First-principles data

## tetragonal ZrNiAuIn (P4mm, no. 99)
PBE results
formation energy: -0.34 eV per atom

## orthorhombic TiTaSi (Ima2, no. 46)
PBEsol results
volume: 15.4 Å³ per atom

## orthorhombic ZrTiO4 (Cmmm, no. 65), (100)-plane biaxial strain: +0.8%
PBE results
volume: 12.0 Å³ per atom

## 312 MAX phase Ti3C2Ge
r2SCAN results
formation energy: -0.99 eV per atom

## rhombohedral Ga3AlO6 (R32, no. 155), R32 ordering, 38% unlike pairs
PBE results
energy relative to the R3 order: 1.681 meV/atom

## rhombohedral PrTiO3 (R-3c, no. 167), (0001)-plane biaxial strain: +1%
PET-OMat-S (machine-learned potential) results
energy relative to the unstrained cell: 2.329 meV/atom
mean in-plane stress, positive in tension: 3.068 GPa

## WMo3 (P4/mmm), -0.75% biaxial strain in the (001) plane
PBEsol results
volume: 15.3 Å³ per atom

## GePb3C3Sn (Pmm2), -2.25% uniaxial strain along [100]
r2SCAN results
density of states within about 0.2 eV of the Fermi level: 0.177 states/eV per atom
uniaxial stress, positive in tension: -2.486 GPa

## tetragonal PbTiO3 (P4mm), +0.5% biaxial strain in the (001) plane
PBE results
remark: doubtful: it relaxed to a cell whose proportions differ from the given one's by over 8%
electron effective mass: 1.03 electron masses

## monoclinic Ge2Sb2SeSTe3 (Cm, no. 8), at 4 GPa
LAK results
computed band gap: 0.00 eV

## beta-tin Si (I4_1/amd, no. 141), -1.2% [110] uniaxial strain
GFN1-xTB (tight binding) results
computed band gap: 0.00 eV
lab value: unstrained Si (phase not stated): band gap = 1.17 eV (minimum gap)

## tetragonal Hf2SnSiO8 (I-4m2, no. 119), +2.4% [110] uniaxial strain
PBE results
mean transverse strain: -0.870 %

## SnSSe (C2/m), -1% uniaxial strain along [010]
PBE+D3(BJ) results
longest distance from S to its first shell of neighbours: 2.604 Å
mean transverse strain: 0.299 %

## GeSe2, sheet
AM05 results
work function: 5.50 eV

## orthorhombic BeGeCTe (I2_12_12_1, no. 24)
r2SCAN results
volume: 16.9 Å³ per atom

## tetragonal Ge9Si (I-4m2, no. 119)
GFN1-xTB (tight binding) results
volume: 24.1 Å³ per atom